Calculated properties

Formula, System, Theory, Hirshfeld charge q(Mn) [e], Hirshfeld (stockholder) charge of the trifluoromethyl moiety [e], Lowest sum of C and O Hirshfeld charges within one carbonyl ligand [e], Highest Hirshfeld charge on any carbonyl ligand [e], Hirshfeld spin on Mn, sum of Hirshfeld atomic spin populations over the trifluoromethyl ligand
gaseous Mn(CF3)(CO)4⁻, "doublet, anion of: tetracarbonyl(trifluoromethyl)manganese", ωB97X-D3(BJ), -0.10, -0.39, -0.16, -0.10, 0.65, 0.03